DFT results

## Fr2VSe2S (C2/m)
r2SCAN+rVV10 shifted to the HSE06 gap results
n_∞: 2.13
optical dielectric constant: 4.55
refractive index at a wavelength of 589 nm: 2.31
Δn(λ → ∞): 0.291
optical birefringence at 589 nm: 0.456
photon energy at which the direct absorption coefficient reaches 1 μm⁻¹: 2.20 eV

## Rb2CuAuF6 (I4/mmm)
r2SCAN shifted to the HSE06 gap results
n_∞: 1.93
optical dielectric constant: 3.72
refractive index at a wavelength of 589 nm: 2.19
Δn(λ → ∞): 0.488
optical birefringence at 589 nm: 0.800
photon energy at which the direct absorption coefficient reaches 1 μm⁻¹: 2.57 eV

## Sn2IF3 (C222_1)
r2SCAN shifted to the HSE06 gap results
n_∞: 2.13
optical dielectric constant: 4.53
refractive index at a wavelength of 589 nm: 2.25
Δn(λ → ∞): 0.124
optical birefringence at 589 nm: 0.170
Abbe coefficient: 12

## Ba4Y2Fe2O11 (Pmc21)
r2SCAN+U shifted to the HSE06 gap results
n_∞: 2.13
optical dielectric constant: 4.52
refractive index at a wavelength of 589 nm: 2.33
Δn(λ → ∞): 0.108
optical birefringence at 589 nm: 0.150
photon energy at which the direct absorption coefficient reaches 1 μm⁻¹: 2.23 eV

## TlAuSnS3 (P2_1/m)
r2SCAN+rVV10 shifted to the HSE06 gap results
n_∞: 2.87
optical dielectric constant: 8.23
refractive index at a wavelength of 589 nm: 3.44
Δn(λ → ∞): 0.159
optical birefringence at 589 nm: 0.391
photon energy at which the direct absorption coefficient reaches 1 μm⁻¹: 1.93 eV

## Cs3RbCd2Sn2 (Pm)
r2SCAN shifted to the HSE06 gap results
n_∞: 3.16
optical dielectric constant: 10.0
refractive index at a wavelength of 589 nm: 3.70
Δn(λ → ∞): 0.641
optical birefringence at 589 nm: 1.507
photon energy at which the direct absorption coefficient reaches 1 μm⁻¹: 0.75 eV

## beta-Na2U2O7
r2SCAN shifted to the HSE06 gap results
n_∞: 1.96
optical dielectric constant: 3.83
refractive index at a wavelength of 589 nm: 2.01
Δn(λ → ∞): 0.068
optical birefringence at 589 nm: 0.044
Abbe coefficient: 23

## TlMgPS4 (P2_1/m)
r2SCAN shifted to the HSE06 gap results
n_∞: 2.35
optical dielectric constant: 5.55
refractive index at a wavelength of 589 nm: 2.48
Δn(λ → ∞): 0.088
optical birefringence at 589 nm: 0.117
Abbe coefficient: 15

## C36H34N4O4 (P-1)
r2SCAN+rVV10 shifted to the HSE06 gap results
n_∞: 1.88
optical dielectric constant: 3.53
refractive index at a wavelength of 589 nm: 2.52
Δn(λ → ∞): 0.518
optical birefringence at 589 nm: 1.863
photon energy at which the direct absorption coefficient reaches 1 μm⁻¹: 2.12 eV

## K2MnGeF6 (R-3)
r2SCAN+U shifted to the HSE06 gap results
n_∞: 1.60
optical dielectric constant: 2.56
refractive index at a wavelength of 589 nm: 1.63
Δn(λ → ∞): 0.004
optical birefringence at 589 nm: 0.003
Abbe coefficient: 31

## CaYF5 (C2/c)
r2SCAN shifted to the HSE06 gap results
n_∞: 1.52
optical dielectric constant: 2.32
refractive index at a wavelength of 589 nm: 1.53
Δn(λ → ∞): 0.028
optical birefringence at 589 nm: 0.029
Abbe coefficient: 100

## BaSeO3 (P2_1/m)
r2SCAN shifted to the HSE06 gap results
n_∞: 1.82
optical dielectric constant: 3.31
refractive index at a wavelength of 589 nm: 1.85
Δn(λ → ∞): 0.130
optical birefringence at 589 nm: 0.139
Abbe coefficient: 41

## ZrP2S6 (Fdd2)
r2SCAN+rVV10 shifted to the HSE06 gap results
n_∞: 2.33
optical dielectric constant: 5.41
refractive index at a wavelength of 589 nm: 2.49
Δn(λ → ∞): 0.214
optical birefringence at 589 nm: 0.283
Abbe coefficient: 8.9

## CaLa2S4 (I-42d)
r2SCAN shifted to the HSE06 gap results
n_∞: 2.53
optical dielectric constant: 6.41
refractive index at a wavelength of 589 nm: 2.69
Δn(λ → ∞): 0.025
optical birefringence at 589 nm: 0.029
Abbe coefficient: 12
experiment: CaLa2S4 (I-43d): refractive index = 2.6 (single crystal, long-wavelength electronic limit n_inf, extrapolated)

## C4H14Cl4N2Pd (P2_1/c)
r2SCAN+rVV10 shifted to the HSE06 gap results
n_∞: 1.89
optical dielectric constant: 3.59
refractive index at a wavelength of 589 nm: 2.04
Δn(λ → ∞): 0.124
optical birefringence at 589 nm: 0.284
Abbe coefficient: 4.6

## monoclinic CuNb2O6
r2SCAN shifted to the HSE06 gap results
n_∞: 2.18
optical dielectric constant: 4.75
refractive index at a wavelength of 589 nm: 2.23
Δn(λ → ∞): 0.149
optical birefringence at 589 nm: 0.160
Abbe coefficient: 31